{"formula": "double perovskite MgLa2GeO6", "case": "Fe-on-Mg substitution, 1 in every 4 substituted", "xc": "r2SCAN+rVV10", "ΔE_sub [eV]": 3.77}
{"formula": "CsTiSeS2", "sg": "P-1", "case": "(100) surface, 5.4 Å film", "xc": "AM05", "electron affinity χ [eV]": 3.45}
{"formula": "SnGe4Se2Te3(11-20) slab", "sg": "#160", "case": "6.2 Å thin film", "xc": "PBEsol", "remark": "doubtful: the cell's symmetry or starting geometry may have kept it from a lower structure", "ionisation energy [eV]": 4.73}
{"formula": "SrHfIr2Al", "sg": "I-4m2", "case": "(100) surface, 8.5 Å film", "xc": "optB88-vdW", "DOS near E_F (about ±0.2 eV) [states/eV per atom]": 0.504}
{"formula": "GeO2", "sg": "Ima2", "case": "neutral O vacancy (site 2 of 3), 36-atom cell, Ge-rich", "xc": "HSE06", "remark": "doubtful: it includes the strain energy of another functional's geometry", "E_form [eV]": 0.91}
{"formula": "Ca2Pt5P2", "sg": "#123", "xc": "MGGAC", "DOS near E_F (about ±0.4 eV) [states/eV per atom]": 0.305}
{"formula": "ordered In0.75Al0.25N", "sg": "#25", "case": "Pb-on-In substitution (site 2 of 2), 1 in every 12 substituted", "xc": "HSE06", "remark": "doubtful", "calculated maximum gap around the Fermi energy [eV]": 0.833}
{"formula": "La2Pd4BiSb3", "sg": "#115", "xc": "BEEF-vdW", "DOS near E_F (about ±0.4 eV) [states/eV per atom]": 0.460}